compound; space group; system; theory; Eg (PBE0, α = 35%) [eV]
Ag3Co2F7; P1; share: 35; PBE0 with 35% exact exchange; 4.64